Calculated properties

We ran HSEsol on a Si substitutional on N in copper(I) nitrate (#167) (sublattice concentration 1/8) and found that its theoretical widest gap near the Fermi level is 0.596 eV, its theoretical gap between filled and empty levels is 0.000 eV, its net spin moment of the cell is 0.998 μB and its largest spin moment on one atom is 0.202 μB. We ran GGA-PBEsol on the (010) face of HfRhSi (#62) (7.8 Å thick layer) and found that its surface energy is 2.7 J/m2. When a N substitutional on O (site 4 of 4) in Na4CoO4 (#2) (sublattice concentration 1/16) is calculated with RS-DDH (remark: not the ground state), the theoretical widest gap near the Fermi level is 3.415 eV, the theoretical gap between filled and empty levels is 3.415 eV, the net spin moment of the cell is 19 μB and the largest spin moment on one atom is 3.207 μB. We ran GGA-PBEsol on Te substituting for Cl (site 1 of 2) in FrAuCl3 (I4/mmm) (1 in 24) and found that its theoretical widest gap near the Fermi level is 0.203 eV and its theoretical gap between filled and empty levels is 0.000 eV. We ran GGA-PBEsol on the (001) face of iron tetraboride (#58) (4.5 Å thick layer) and found that its mean distance to the nearest neighbour is 1.720 Å, its distance between the film's outermost nuclei is 2.807 Å and its shortest distance between two atoms is 1.657 Å. When a Cu substitutional on Cd in Cd2MnSbO6 (#12) (sublattice concentration 1/8) is calculated with r²SCAN (remark: not the ground state; doubtful), the substitution energy is 2.2 eV. When the (11-20) face of Pt2Pd7 (#162) (9.5 Å thick layer) is calculated with r²SCAN, the surface energy is 1.8 J/m2. We ran rev-vdW-DF2 on the (100) surface of Ag2CuSbSe4 (I-42m) (5.7 Å film) (remark: doubtful: it includes the strain energy of another functional's geometry) and found that its surface energy is 0.5 J/m2.